Computed values

Formula, Space group, Case, measured, Functional, Result
orthorhombic Ni2WTaB2, Pmn2_1, -, -, DFT (r2SCAN), ρ 13.27 g/cm3; energy relative to competing phases 9 meV per atom; cohesive energy (E_coh) 6.80 eV atom⁻¹; Fermi-level density of states 0.50 per eV per atom
orthorhombic TaHfLaO6, Pna2_1, temperature: 300, -, DFT (r2SCAN), "maximum directional lattice thermal conductivity at 300 K from the Boltzmann transport equation with r2SCAN 8.08 W/mK; isotopically pure average lattice thermal conductivity at 300 K (r2SCAN, BTE) 6.57 W/mK; proportion of heat-carrying phonon scattering due to four-phonon interactions in an r2SCAN BTE calculation at 300 K 3.0 %; r2SCAN BTE mean free path Λ_50 at 50% thermal conductivity accumulation at 300 K 50.9 nm; κ_L along a at 300 K (BTE, r2SCAN) 5.40 W/mK; lattice thermal conductivity along the b axis at 300 K (BTE, r2SCAN) 6.01 W/mK"
chalcopyrite copper gallium telluride, I-42d, "temperature: 600, bands: hse06, carriers: electrons, doping: 19", -, perturbation theory (r2SCAN), AMSET input high-frequency relative permittivity 11.7
orthorhombic Ti5O, Immm, -, -, DFT (r2SCAN), volume per atom 14.9 Å^3/atom
zinc-blende indium antimonide, -, -, refractive index = 3.96 (at 10000 nm), "HSE06, on the structure from r2SCAN+rVV10, of the electrons alone, at long wavelengths", birefringence Δn calculated with HSE06 0.000; HSE06 refractive index 3.763
orthorhombic Ta5Ti4O(101), Immm, -, -, DFT (r2SCAN), vacuum work function 4.29 eV
hexagonal Ga2HgS2, P-6m2, -, -, r2SCAN+rVV10, modulus of rigidity 16 GPa; tensile modulus 40 GPa
GeSi11C12, P-4m2, carriers: electrons, -, "HSE06 with spin-orbit coupling where it matters, at 300 K", density of states effective mass for electrons m_de with the HSE06 hybrid functional 0.51 m0
L21 AlVFe2, -, -, -, DFT (r2SCAN), ε(0) 72.1
cubic perovskite potassium bismuthate(310), Pm-3m, -, -, DFT (r2SCAN), E_surf 0.91 J/m^2
monoclinic MgTe9, C2, -, -, r2SCAN+rVV10, ΔH_f -0.17 eV atom⁻¹
monoclinic Li3BC2, C2/m, -, -, vdW-DF-cx, ΔH_f -0.16 eV atom⁻¹
triclinic Cd3Ag6Sb4Se9S3, P1, -, -, DFT (r2SCAN), ρ 5.53 g/cm3; energy relative to competing phases 19 meV per atom; cohesive energy (E_coh) 2.83 eV atom⁻¹
Cs8Pt, I4/m, (210) surface, -, DFT (r2SCAN), vacuum work function 1.97 eV
hexagonal Al3OsTa2, P6_3/mmc, -, -, DFT (PBEsol), ΔH_f -0.38 eV atom⁻¹
cubic aluminum antimonide (AlSb), F-43m, -, "thermal conductivity = 0.6 W/(cm K), or 60 W/(m K) (298 K, lattice part), thermal conductivity = 0.56 W/(cm K) (zincblende, 300 K)", r2SCAN+rVV10, "κ_L along a at 300 K (BTE, r2SCAN) 56.28 W/mK; lattice thermal conductivity along the b axis at 300 K (BTE, r2SCAN) 56.28 W/mK; lattice contribution to the c-axis thermal conductivity at 300 K from Boltzmann transport theory at the r2SCAN level 56.28 W/mK; r2SCAN BTE mean free path Λ_50 at 50% thermal conductivity accumulation at 300 K 322.9 nm; isotopically pure average lattice thermal conductivity at 300 K (r2SCAN, BTE) 58.67 W/mK; proportion of heat-carrying phonon scattering due to four-phonon interactions in an r2SCAN BTE calculation at 300 K 21.0 %"